| compound | case | theory | remark | result |
|---|---|---|---|---|
| the reaction CH3CH2CH2C* → CH3CH2CHC* + H* on Ru(0001) | - | harmonic transition-state theory on RPBE//rev-vdW-DF2 | - | log10 k_fwd (s⁻¹) at 200 °C 9.5; log10 k_fwd (s⁻¹) at 300 °C 10.2; log10 k_fwd (s⁻¹) at 400 °C 10.6; log10 of the reverse rate coefficient in s⁻¹ per surface site at 300 °C, for unit coverages of the reacting species 8.6 |
| reaction MoO2(acac)2* + H* → MoO2(acac)* + Hacac* on Mo(110) precovered with 9.1 H per nm² | 1.75 nm² cell, Hacac: acetylacetone (enol), acac: acetylacetonate | harmonic transition-state theory on optB88-vdW//rev-vdW-DF2 | the same calculation in rev-vdW-DF2 missed its lab check on clean surfaces' barriers; the barrier may be too high, as the path starts above the reactants' lowest state; the barrier may be too low, as DFT didn't follow the whole path; a lower path may have been missed; DFT didn't follow the whole path; may be too fast, as any rise to the separated fragments isn't counted | log10 of the forward rate constant in s⁻¹ at 200 °C, per site at unit coverages -11.9; log10 of the forward rate constant in s⁻¹ at 300 °C, per site at unit coverages -7.7; log10 of the forward rate constant in s⁻¹ at 400 °C, per site at unit coverages -4.7 |